| Compound | Space group | Case | Theory | Remark | a_iso(²⁷Al) [MHz] | b(²⁷Al) = (A_∥ − A_iso)/2 [MHz] |
|---|---|---|---|---|---|---|
| wurtzite aluminum nitride | P63mc | Sr_Al defect, charge 0, spin 1/2, about Cs symmetry, nucleus: Al with 4 N at 1.87 to 1.90 Å, 3.2 Å from the atom with the most spin, mean of 2 alike | r2SCAN on HSE06 geometries | the isotropic part lacks core polarization | 0.95 | 0.49 |